[the learned potential PET-OMATPES, at its own relaxed structure and not DFT's] rhombohedral MnReGdH7 (R3m): volume after relaxation with a machine learning potential = 9.30 Å³/atom, MLIP formation energy (MLIP-relaxed structures) = -0.282 eV/atom, ML-potential decomposition energy (negative if stable, all structures relaxed with the same potential) = 27 meV atom⁻¹